First-principles data

With HSE06, we obtain for interstitial O in amorphous In-Ga-Zn oxide (In:Ga:Zn = 1:3:6) (remark: a learned potential made the glass; not checked against measurements, and a related check on crystals missed) a SD of the (0/-2) CTL over sites of 0.12 eV and a standard deviation across defect sites of the 0/-2 thermodynamic transition level measured from the valence band edge of 0.22 eV.
With r2SCAN, we obtain for N on O's site in amorphous InGaZnO4 of low density (5.24 g/cm³) (remark: a learned potential made the glass; not checked against measurements, and a related check on crystals missed) a SD of the (+1/-1) CTL over sites of 0.22 eV and a standard deviation across defect sites of the +1/-1 thermodynamic transition level measured from the valence band edge of 0.23 eV.
With r2SCAN, we obtain for amorphous indium zinc oxide (1:2 In:Zn) with one O replaced by Cl (remark: a learned potential made the glass; not checked against measurements; some of its traps are shallow in r2SCAN, and may ionise in a larger cell) a SD of the (+1/-1) CTL over sites of 0.44 eV.
Calculations on Cl_O in amorphous In-Ga-Zn-O (In:Ga:Zn = 1:3:2) with HISS (remark: a learned potential made the glass; not checked against measurements; some of its traps are shallow in r2SCAN, and may ionise in a larger cell) yield a SD of the (+1/-1) CTL over sites of 0.32 eV.
With HSE06, we obtain for oxygen interstitial defect in amorphous In-Ga-Zn oxide of metal composition In:Ga:Zn = 2:3:1 (remark: a learned potential made the glass; not checked against measurements, and a related check on crystals missed) a SD of the (0/-2) CTL over sites of 0.24 eV and a standard deviation across defect sites of the 0/-2 thermodynamic transition level measured from the valence band edge of 0.25 eV.
Calculations on a V_O+2H complex in a-InGaO (In:Ga = 1:5) with HSE06 (remark: a learned potential made the glass; not checked against measurements; the RPA puts such levels lower in energy) yield a SD of the (+2/0) CTL over sites of 0.25 eV and a standard deviation over sites of the transition level ε(+2/0), including any exothermic hop at each charge of 0.27 eV.
Calculations on amorphous indium zinc oxide (5:1 In:Zn) with one O replaced by F with HISS (remark: a learned potential made the glass; not checked against measurements; some sites trap no further electrons; some of its traps are shallow in r2SCAN, and may ionise in a larger cell) yield a SD of the (+1/-1) CTL over sites of 0.32 eV.
Calculations on an O vacancy with two H inside, in amorphous InGaZnO (cation ratio In:Ga:Zn = 4:2:3) with r2SCAN (remark: a learned potential made the glass; not checked against measurements; the RPA puts such levels lower in energy) yield a SD of the (+2/0) CTL over sites of 0.11 eV and a standard deviation over sites of the transition level ε(+2/0), including any exothermic hop at each charge of 0.20 eV.
With HSE06, we obtain for V_O in amorphous Ga-Zn-O (Ga:Zn = 1:1 at. ratio) (remark: a learned potential made the glass; not checked against measurements; the RPA puts such levels lower in energy) a SD of the (+2/0) CTL over sites of 0.43 eV, a standard deviation over sites of the transition level ε(+2/0), including any exothermic hop at each charge of 0.35 eV and a standard deviation among sites of the +2/0 charge transition level, both charge states confined to one site of 0.35 eV.
Calculations on interstitial H in amorphous Ga-Zn oxide (Ga:Zn = 5:1) with HSE06 (relaxed in HSE06) (remark: a learned potential made the glass; not checked against measurements; the RPA puts such levels lower in energy; some of its traps are shallow in r2SCAN, and may ionise in a larger cell) yield a SD of the (+1/-1) CTL over sites of 0.17 eV and a standard deviation over sites of the transition level ε(+1/-1), including any exothermic hop at each charge of 0.17 eV.
Calculations on an O vacancy with two H inside, in amorphous InGaZnO (cation ratio In:Ga:Zn = 3:1:1) with HISS (remark: a learned potential made the glass; not checked against measurements) yield a SD of the (+2/0) CTL over sites of 0.29 eV and a standard deviation over sites of the transition level ε(+2/0), including any exothermic hop at each charge of 0.39 eV.
Calculations on an O vacancy holding one H in amorphous In-Ga-Zn oxide (In:Ga:Zn = 2:1:2) with HSE06 (remark: a learned potential made the glass; not checked against measurements; the RPA puts such levels lower in energy; leaves out sites that trap nothing; some of its traps are shallow in r2SCAN, and may ionise in a larger cell) yield a SD of the (+1/-1) CTL over sites of 0.18 eV and a standard deviation over sites of the transition level ε(+1/-1), including any exothermic hop at each charge of 0.24 eV.